Computed values

r2SCAN+rVV10 run on D019 SnTi3 (space group P63/mmc) finished: formation energy from the elements = -0.36 eV atom⁻¹